Calculated properties

α-cristobalite SiO2(101) with 4.9 Cl per nm², etch step (*O)3SiCl + HCl(g) + H2O(g) → (*O)2SiCl2 + *OH + H2O(g) (HCl breaking the Si-O back bond, with H2O as the proton's relay), 1.63 nm² cell
functional: transition-state theory on rev-vdW-DF2//r2SCAN+rVV10
remark: r2SCAN+rVV10 missed its lab check on barriers; the products lie above the transition state
log10 of the forward rate constant (s⁻¹) at 25 °C, starting from the adsorbed reactant: -16.1
log10 of the forward rate constant (s⁻¹) at 250 °C, starting from the adsorbed reactant: -4.6
log10 of the forward rate constant (s⁻¹) at 600 °C, starting from the adsorbed reactant: 1.4

otherwise clean Si(001) surface in its 2×1 reconstruction under −1.5% in-plane strain, reaction SiH2Cl* → SiH2* + Cl* (decomposition of an adsorbed fragment; the group's Cl moves to a surface Si atom that is three or more bonds from its site, and its Si atom bonds to a surface Si atom that is two bonds from its site) at the two atoms of one dimer (Si-SiH2Cl and Si-Cl), 2.29 nm² supercell
functional: transition-state theory on HSE06-D3(BJ)//r2SCAN+rVV10
remark: r2SCAN+rVV10 missed its lab check on barriers; a state with two lone dangling bonds may have a lower, spin-polarized form; the reference surface relaxed to a lower form
log k (base 10, s⁻¹), 400 °C: 8.4
log k (base 10, s⁻¹), 600 °C: 9.2
log k (base 10, s⁻¹), 800 °C: 9.6
log k (base 10, s⁻¹), 1000 °C: 10.0